Simulation summary

compound, system, functional, expectation value of S² at a separation of 1.6 Å, expectation value of S² at a separation of 1.8 Å, expectation value of S² at a separation of 2 Å, expectation value of S² at a separation of 2.2 Å, expectation value of S² at a separation of 2.4 Å, expectation value of S² at a separation of 2.6 Å
Mg + Ti system (two neutral atoms in free space), "lowest electronic state found, spin-unrestricted", scalar-relativistic r2SCAN, 6.19, 6.23, 6.03, 6.01, 6.01, 6.02